First-principles data

one-shot HSE06 on r²SCAN+rVV10 orbitals and geometries run on a free-standing (010) film of 6 cation layers cut from polar orthorhombic (Pca21) Hf0.5Zr0.5O2, polar axis c, Hf and Zr in alternate planes, with 2 HCl taken up on each face per 27 Å² cell (remark: not checked against measurements) finished: surface energy (mean of both faces, relative to the crystal and free HCl at 0 K) = -0.2 J/m2, energy relative to the bulk monoclinic (P21/c) phase and free HCl at 0 K = 21.0 meV per cation, energy of the crystal that it was cut from relative to the bulk monoclinic (P21/c) phase = 66.1 meV per cation, energy change from the bare film (per HCl taken up, negative if favorable) = -1.655 eV
HSE06 on r²SCAN+rVV10 geometries run on isolated slab with 8 metal-atom layers built from bulk P21/c ZrO2 in the (110) orientation, adsorbate-free (remark: not checked against measurements) finished: surface energy (mean of both faces) = 1.4 J/m2, energy relative to the bulk monoclinic (P21/c) phase = 412.1 meV per cation, magnitude of the difference between its faces' vacuum levels = 0.00 eV